First-principles data

| crystal | space group | system | functional | remark | result | experiment |
|---|---|---|---|---|---|---|
| K2PdBr4 | P4/mmm | - | PET-OMat-S (machine-learned potential) | - | ΔHf -1.31 eV per atom | formation enthalpy = -908.8 kJ/mol |
| trigonal Te | P3121 | -0.5% biaxial strain in the (0001) plane | r2SCAN | - | computed direct band gap 0.490 eV | unstrained Te (hexagonal, P3121): band gap = 0.32 eV (electrical conductivity) |
| ilmenite-type ZnTiO3 | R-3, no. 148 | +1.2% isotropic strain within the (11-20) plane | rigid-ion Morse (force field) | - | ΔE vs. the undeformed cell 2.785 meV per atom; mean in-plane normal stress in the tension-positive convention 3.489 GPa | - |
| orthorhombic CsAuSe | Cmcm, no. 63 | +3.6% [100] uniaxial strain | PBE | - | largest Se–ligand distance in the first coordination shell 2.452 Å; average transverse strain -0.321 % | - |
| trigonal W2SSeTe2 | P3m1, no. 156 | +3% biaxial (0001) strain at constant perpendicular cell length | HSE06@PBE | - | computed band gap 0.59 eV | - |
| YAlGa2N4 | I-4 | +1.6% uniaxial strain along [001] | optB88-vdW | - | hole eff. mass (directional harmonic avg.) 1.823 m_e | - |
| cubic TaN | Fm-3m, no. 225 | fixed ZrN cell | PBEsol | doubtful | average Fermi velocity 8.606 10⁵ m/s | - |
| sillimanite (Al2SiO5) | Pnma, no. 62 | +2% axial strain along [001] at fixed cross-section | PBEsol | - | electron band mass 0.41 m_e | - |
| rhombohedral GdGa2AlO6 | R3, no. 146 | fixed InGa2AlO6 cell | PBEsol | - | maximum local spin moment 6.778 μ_B | - |
| cubic Na3Sb | Fm-3m | - | GW (G0W0 from PBE) | - | computed direct band gap 1.105 eV | Na3Sb (hexagonal, Na3As type, P63/mmc): band gap = 1.1 eV (n-type) |
| orthorhombic CuGaF4 | Cmmm, no. 65 | - | MS2 | doubtful: it includes the strain energy of another functional's geometry | ΔHf -1.83 eV per atom | - |
| InGa7Se8 | P3m1 | -3% biaxial strain in the (0001) plane | PBE+D3(BJ) | - | atomic volume 24.0 A^3/atom | - |
| tetragonal NaAgSc2Te4 | P4/mmm, no. 123 | - | AM05 | - | atomic volume 26.0 A^3/atom | - |
| HgSO4 | F-43m | - | WC | doubtful | hole eff. mass (directional harmonic avg.) 8.001 m_e | - |
| orthorhombic FeAl4O7 | Cmcm, no. 63 | - | PBE+U | - | magnetic moment per atom 0.33 μB/atom | - |
| rhombohedral BiFe2AlO6 | R3, no. 146 | - | PBE | - | atomic volume 11.3 A^3/atom | - |